compound  symmetry  theory  result
VN4Br2  I4/mmm, no. 139  r2SCAN+rVV10  formation energy -0.5 eV per atom
CsLiGa2Br6  R3, no. 146  r2SCAN+rVV10  net magnetic moment 0.0 μB per atom
AcBiO3  P4/nmm, no. 129  r2SCAN+rVV10  density 9.16 g/cm³; energy above competing phases 74 meV/atom; cohesive energy 5.47 eV/atom
NiMn(AsO4)F  C2/c, no. 15  r2SCAN+U  largest altermagnetic splitting 0.20 eV; mean altermagnetic splitting 0.079 eV; lead of the best altermagnetic order over the best other 3.3 meV per magnetic atom
CuAlPN3  C222_1, no. 20  DFT (r2SCAN)  electronic permittivity by r2SCAN 5.42
Tc3Rh  Pmm2, no. 25  DFT (r2SCAN)  shear modulus 164 GPa; Young's modulus 420 GPa
BeAl2C2  Pnma, no. 62  DFT (r2SCAN)  net magnetic moment 0.0 μB per atom
Rb2RaSiS4  I-42m, no. 121  r2SCAN+rVV10  volume 29 Å³ per atom
K5IO6  Cm, no. 8  DFT (PBE)  volume 18 Å³ per atom
Zn3InGaO6  R3m, no. 160  DFT (r2SCAN)  shear modulus 54 GPa; Young's modulus 147 GPa
Cs2NaAlF6  Fm-3m, no. 225  r2SCAN0  calculated band gap 10.6 eV
Be5GeO4N2  P-4m2, no. 115  a learned potential, on a structure that the potential relaxed and DFT didn't  volume by a learned potential, on a structure that it relaxed and DFT didn't 7.61 Å³ per atom; formation energy by a learned potential, on a structure that it relaxed and DFT didn't -2.291 eV per atom; energy above rivals by a learned potential, on a structure that it relaxed and DFT didn't 67 meV per atom